| compound | case | theory | remark | result |
|---|---|---|---|---|
| loss of one H atom from adsorbed CH3CH2CHC to the Ru(10-11) surface, leaving CH3CHCHC* and H* | - | optB88-vdW//rev-vdW-DF2 | not checked against measurements | reaction energy for separately adsorbed reactants and products -0.41 eV |
| HF* → F* + H* on F-precovered Mo(110) (10.7 F atoms/nm²) | 1.12 nm² cell | optB88-vdW//rev-vdW-DF2 | not checked against measurements; an adsorbed state may be short-lived; the layer rearranges into a higher form than its reference, and a lower one may exist; the layer has a lower arrangement that the search missed | reaction energy for separately adsorbed reactants and products -1.17 eV |
| methylated a-SiO2 (SiOCH model) with 2.8 Si-CH3 and 1.4 OH per nm² | reaction [C2H3O2]* + Ru(cymene)(chd) → [C2H3O2]Ru(cymene)* + chd (Ru(cymene)(chd) = (1,3-cyclohexadiene)(p-cymene)ruthenium) at a full inhibitor layer of acetic acid (bound by AcOH + OH* → C2H3O2* + H2O; 0.7 per nm²), 1.45 nm² cell | r2SCAN+rVV10 | not checked against measurements; one patch of a glass that a learned potential made; the slab may have a lower form | energy of the separated products relative to the separated reactants 2.16 eV |